compound, system, method, remark, result
pristine (100) surface of TiN, "(cyclopentadienyl)tris(dimethylamido)zirconium adsorbed on a full inhibitor layer of aniline (bound by aniline → C6H6N* + ½ H2; 4.5 per nm²), less one molecule per cell,, in-plane cell area 1.78 nm²", transition-state theory on optB88-vdW//r2SCAN+rVV10, not checked against measurements; with estimated vibrations, Arrhenius activation energy of molecular desorption at 250 °C 0.92 eV; log10 k_des (k_des in s⁻¹) for desorption of the intact molecule at 150 °C 8.0; log10 k_des (k_des in s⁻¹) for desorption of the intact molecule at 250 °C 10.1; log10 k_des (k_des in s⁻¹) for desorption of the intact molecule at 350 °C 11.5
OCH3-covered SiO2(101) in the α-cristobalite phase with an areal density of 4.9 OCH3/nm², "HfCl4 adsorbed, in-plane cell area 1.63 nm²", transition-state theory on ωB97M-V//r2SCAN+rVV10, not checked against measurements, Arrhenius activation energy of molecular desorption at 250 °C 1.11 eV; log10 k_des (k_des in s⁻¹) for desorption of the intact molecule at 150 °C 3.8; log10 k_des (k_des in s⁻¹) for desorption of the intact molecule at 250 °C 6.4; log10 k_des (k_des in s⁻¹) for desorption of the intact molecule at 350 °C 8.1; log10 k_des (k_des in s⁻¹) for desorption of the intact molecule at 450 °C 9.3
bare Ru(10-10) slab, "tetrakis(dimethylamido)hafnium adsorbed on a full inhibitor layer of (dimethylamino)trimethylsilane (bound by SiMe3(NMe2) → SiC5H14N* + ½ H2; 2.2 per nm²), in-plane cell area 0.92 nm²", transition-state theory on optB88-vdW//r2SCAN+rVV10, "not checked against measurements; crowded by its periodic images; its electronic state is in doubt; r2SCAN+rVV10's magnetism here may be an artefact; the inhibitors move aside, over an unknown barrier; with estimated vibrations", Arrhenius activation energy of molecular desorption at 250 °C 1.28 eV; log10 k_des (k_des in s⁻¹) for desorption of the intact molecule at 150 °C 3.8; log10 k_des (k_des in s⁻¹) for desorption of the intact molecule at 250 °C 6.7; log10 k_des (k_des in s⁻¹) for desorption of the intact molecule at 350 °C 8.7
bare Cu(100) slab, "bis(ethylcyclopentadienyl)ruthenium adsorbed, in-plane cell area 1.01 nm²", transition-state theory on rev-vdW-DF2//r2SCAN+rVV10, this method missed its lab check on desorption; crowded by its periodic images, Arrhenius activation energy of molecular desorption at 250 °C 0.80 eV; log10 k_des (k_des in s⁻¹) for desorption of the intact molecule at 150 °C 7.5; log10 k_des (k_des in s⁻¹) for desorption of the intact molecule at 250 °C 9.4; log10 k_des (k_des in s⁻¹) for desorption of the intact molecule at 350 °C 10.6; log10 k_des (k_des in s⁻¹) for desorption of the intact molecule at 450 °C 11.5
bare a-HfO2, "MoO2Cl2 adsorbed on a full inhibitor layer of aniline (bound by aniline → C6H6N* + H*; 1.7 per nm²), in-plane cell area 1.19 nm²", transition-state theory on rev-vdW-DF2//r2SCAN+rVV10, not checked against measurements; one patch of a glass that a learned potential made; with estimated vibrations, Arrhenius activation energy of molecular desorption at 400 °C 1.18 eV; log10 k_des (k_des in s⁻¹) for desorption of the intact molecule at 250 °C 5.7; log10 k_des (k_des in s⁻¹) for desorption of the intact molecule at 400 °C 8.2; log10 k_des (k_des in s⁻¹) for desorption of the intact molecule at 550 °C 9.8
bare W(110) slab, "(tert-butyl)(dimethylamino)dimethylsilane adsorbed, in-plane cell area 1.13 nm²", transition-state theory on r2SCAN+rVV10, -, "Arrhenius activation energy of molecular desorption at 250 °C 1.21 eV; log₁₀ of the Arrhenius prefactor for desorption of the intact molecule, in s⁻¹, at 250 °C 20.0; log10 k_des (k_des in s⁻¹) for desorption of the intact molecule at 150 °C 5.6; log10 k_des (k_des in s⁻¹) for desorption of the intact molecule at 250 °C 8.3; log10 k_des (k_des in s⁻¹) for desorption of the intact molecule at 350 °C 10.2; log10 k_des (k_des in s⁻¹) for desorption of the intact molecule at 450 °C 11.5"
bare Co(0001) slab, "(1-ethyl-1,4-cyclohexadiene)(ethylbenzene)ruthenium adsorbed, in-plane cell area 1.47 nm²", transition-state theory on optB88-vdW//r2SCAN+rVV10, not checked against measurements; the adsorbed molecule has a nearly broken bond, Arrhenius activation energy of molecular desorption at 250 °C 1.93 eV; log10 k_des (k_des in s⁻¹) for desorption of the intact molecule at 150 °C -4.6; log10 k_des (k_des in s⁻¹) for desorption of the intact molecule at 250 °C -0.2; log10 k_des (k_des in s⁻¹) for desorption of the intact molecule at 350 °C 2.8; log10 k_des (k_des in s⁻¹) for desorption of the intact molecule at 450 °C 4.9
amorphous MoO3 with 4.1 OH/nm² (model of the native oxide on Mo), "H2O adsorbed on a full inhibitor layer of 3-hexyne (bound by hexyne + H* → C6H11*; 2.7 per nm²), in-plane cell area 1.46 nm²", transition-state theory on r2SCAN+rVV10, this method missed its lab check on layers' densities and losses; one patch of a glass that a learned potential made, "Arrhenius activation energy of molecular desorption at 250 °C 0.86 eV; log₁₀ of the Arrhenius prefactor for desorption of the intact molecule, in s⁻¹, at 250 °C 16.5; log10 k_des (k_des in s⁻¹) for desorption of the intact molecule at 150 °C 6.3; log10 k_des (k_des in s⁻¹) for desorption of the intact molecule at 250 °C 8.3; log10 k_des (k_des in s⁻¹) for desorption of the intact molecule at 350 °C 9.6; log10 k_des (k_des in s⁻¹) for desorption of the intact molecule at 450 °C 10.5"
OH-terminated a-WO3 (4.1 OH/nm²) as a model for tungsten native oxide, "MoCl5 adsorbed on a full inhibitor layer of acetic acid (bound by AcOH + OH* → C2H3O2* + H2O; 3.4 per nm²), in-plane cell area 1.46 nm²", transition-state theory on optB88-vdW//r2SCAN+rVV10, not checked against measurements; one patch of a glass that a learned potential made; with estimated vibrations, Arrhenius activation energy of molecular desorption at 400 °C 1.10 eV; log10 k_des (k_des in s⁻¹) for desorption of the intact molecule at 250 °C 7.6; log10 k_des (k_des in s⁻¹) for desorption of the intact molecule at 400 °C 10.0; log10 k_des (k_des in s⁻¹) for desorption of the intact molecule at 550 °C 11.5
amorphous Al2O3 surface with 7.2 F atoms per nm², "tricarbonyl(trimethylenemethane)ruthenium adsorbed on a full inhibitor layer of (dimethylamino)trimethylsilane (bound by SiMe3(NMe2) → SiMe3(NMe2)*; 0.9 per nm²), in-plane cell area 1.11 nm²", transition-state theory on HSE06-D3(BJ)//r2SCAN+rVV10, not checked against measurements; one patch of a glass that a learned potential made; the slab has a lower form; with estimated vibrations, Arrhenius activation energy of molecular desorption at 250 °C 0.80 eV; log10 k_des (k_des in s⁻¹) for desorption of the intact molecule at 150 °C 8.0; log10 k_des (k_des in s⁻¹) for desorption of the intact molecule at 250 °C 9.9; log10 k_des (k_des in s⁻¹) for desorption of the intact molecule at 350 °C 11.1
GaN(0001) with 75% of the surface Ga atoms bearing OH and 25% bearing H2O, "MoCl5 adsorbed, in-plane cell area 1.05 nm²", transition-state theory on r2SCAN+rVV10, "not checked against measurements; a lower, reacted state exists; includes a surface proton's move; the polar slab has an unscreened field; the slab has a lower form", "Arrhenius activation energy of molecular desorption at 250 °C 1.91 eV; log₁₀ of the Arrhenius prefactor for desorption of the intact molecule, in s⁻¹, at 250 °C 19.8; log10 k_des (k_des in s⁻¹) for desorption of the intact molecule at 150 °C -2.9; log10 k_des (k_des in s⁻¹) for desorption of the intact molecule at 250 °C 1.4; log10 k_des (k_des in s⁻¹) for desorption of the intact molecule at 350 °C 4.4; log10 k_des (k_des in s⁻¹) for desorption of the intact molecule at 450 °C 6.5"
"hydroxylated m-ZrO2(-111), bridging OH coverage 4.5 nm⁻²", "tricarbonyl(trimethylenemethane)ruthenium adsorbed on a full inhibitor layer of ethanol (bound by EtOH + OH* → C2H5O* + H2O; 4.5 per nm²), in-plane cell area 1.33 nm²", transition-state theory on ωB97M-V//r2SCAN+rVV10, not checked against measurements; with estimated vibrations, Arrhenius activation energy of molecular desorption at 250 °C 0.56 eV; log10 k_des (k_des in s⁻¹) for desorption of the intact molecule at 150 °C 11.0; log10 k_des (k_des in s⁻¹) for desorption of the intact molecule at 250 °C 12.3
wurtzite-type CoO(0001) surface with a bridging OH coverage of 5.7 nm⁻² (model of the native oxide of Co), "bis(tert-butylimido)bis(dimethylamido)molybdenum adsorbed, in-plane cell area 1.40 nm²", transition-state theory on rev-vdW-DF2//r2SCAN+rVV10, not checked against measurements; this method nearly closes the oxide's gap, Arrhenius activation energy of molecular desorption at 250 °C 1.31 eV; log10 k_des (k_des in s⁻¹) for desorption of the intact molecule at 150 °C 7.5; log10 k_des (k_des in s⁻¹) for desorption of the intact molecule at 250 °C 10.5; log10 k_des (k_des in s⁻¹) for desorption of the intact molecule at 350 °C 12.6
non-crystalline InGaZnO4 with 6.9 surface OH groups per square nanometer, "tetrakis(ethylmethylamido)hafnium adsorbed, in-plane cell area 2.33 nm²", transition-state theory on optB88-vdW//r2SCAN+rVV10, not checked against measurements; includes a rearrangement of the surface; one patch of a glass that a learned potential made; the adsorbed molecule has a nearly broken bond; the slab has a lower form, Arrhenius activation energy of molecular desorption at 250 °C 2.60 eV; log10 k_des (k_des in s⁻¹) for desorption of the intact molecule at 150 °C -8.6; log10 k_des (k_des in s⁻¹) for desorption of the intact molecule at 250 °C -2.7; log10 k_des (k_des in s⁻¹) for desorption of the intact molecule at 350 °C 1.3; log10 k_des (k_des in s⁻¹) for desorption of the intact molecule at 450 °C 4.2
bare C54-TiSi2(001), "MoCl5 adsorbed on a full inhibitor layer of ethanol (bound by EtOH → C2H5O* + H*; 5.1 per nm²), less one molecule per cell,, 1.57 nm² cell", transition-state theory on r2SCAN+rVV10, not checked against measurements; the slab has a lower form; with estimated vibrations, "Arrhenius activation energy of molecular desorption at 400 °C 2.48 eV; log₁₀ of the Arrhenius prefactor for desorption of the intact molecule, in s⁻¹, at 400 °C 19.4; log10 k_des (k_des in s⁻¹) for desorption of the intact molecule at 250 °C -4.6; log10 k_des (k_des in s⁻¹) for desorption of the intact molecule at 400 °C 0.8; log10 k_des (k_des in s⁻¹) for desorption of the intact molecule at 550 °C 4.2"
amorphous Si3N4 with 4.3×10¹⁴ cm⁻² NH2 and 4.3×10¹⁴ cm⁻² NH, "HfCl4 adsorbed on a full inhibitor layer of (3-aminopropyl)triethoxysilane (bound by APTES → SiC9H22NO3* + H*; 1.7 per nm²), less one molecule per cell,, in-plane cell area 1.16 nm²", transition-state theory on HSE06-D3(BJ)//r2SCAN+rVV10, not checked against measurements; one patch of a glass that a learned potential made; the slab has a lower form; with estimated vibrations, Arrhenius activation energy of molecular desorption at 250 °C 2.65 eV; log10 k_des (k_des in s⁻¹) for desorption of the intact molecule at 150 °C -12.8; log10 k_des (k_des in s⁻¹) for desorption of the intact molecule at 250 °C -6.7; log10 k_des (k_des in s⁻¹) for desorption of the intact molecule at 350 °C -2.7
"Mo(110), with half a layer of O in threefold hollows (2×1)", "MoO2Cl2 adsorbed, 1.12 nm² cell", transition-state theory on r2SCAN+rVV10, not checked against measurements; a bond of the adsorbed molecule is much longer than in the gas, "Arrhenius activation energy of molecular desorption at 250 °C 2.45 eV; log₁₀ of the Arrhenius prefactor for desorption of the intact molecule, in s⁻¹, at 250 °C 18.2; log10 k_des (k_des in s⁻¹) for desorption of the intact molecule at 150 °C -11.0; log10 k_des (k_des in s⁻¹) for desorption of the intact molecule at 250 °C -5.4; log10 k_des (k_des in s⁻¹) for desorption of the intact molecule at 350 °C -1.6; log10 k_des (k_des in s⁻¹) for desorption of the intact molecule at 450 °C 1.1"
amorphous Ta2O5 with 4.7 OH per nm², "MoCl5 adsorbed on a full inhibitor layer of trimethoxy(propyl)silane (bound by Si(nPr)(OMe)3 + H* → SiC5H13O2* + CH4O; 1.6 per nm²), less one molecule per cell,, 1.27 nm² cell", transition-state theory on HSE06-D3(BJ)//r2SCAN+rVV10, not checked against measurements; one patch of a glass that a learned potential made; the slab has a lower form; with estimated vibrations, Arrhenius activation energy of molecular desorption at 400 °C 1.53 eV; log10 k_des (k_des in s⁻¹) for desorption of the intact molecule at 250 °C 2.9; log10 k_des (k_des in s⁻¹) for desorption of the intact molecule at 400 °C 6.2; log10 k_des (k_des in s⁻¹) for desorption of the intact molecule at 550 °C 8.3